Formula, System, Method, Remark, Gibbs energy rise at 25 °C (between the two points that set ωB97M-V's barrier) [kJ/mol]
oxidative attack of HO2⁻ on the Si–Si bond of the Si(OH)3–SiH2OH cluster model of Si in water, "with 3 extra water molecules treated explicitly, 1 mol L⁻¹ etchant, oxidation via a multistep mechanism", B3LYP-D4/C-PCM, "this method missed its lab check; rough, as its top isn't a saddle", 28.0